Computed values

crystal & case & functional & ΔS$_{TS}$ (298 K, 1 bar, singlet, step 2 of 2, vs. separated reactants) [J/(mol K)] & ZPE(TS) − ΣZPE(separated reactants) for step 2 of 2 on the singlet path [kJ/mol] \\
\hline
the gas-phase ligand exchange Hf(N(CH3)2)4 + BCl3 → Hf(N(CH3)2)3Cl + BCl2N(CH3)2 & - & ωB97X-D3(BJ) & -209.8 & 13.0 \\
gas-phase protolysis Ru(dmpd)2 + HI → Ru(dmpd)I + Hdmpd & Hdmpd: 2,4-dimethyl-1,3-pentadiene, dmpd: 2,4-dimethylpentadienyl & ωB97X-D3(BJ) & -143.5 & 16.0 \\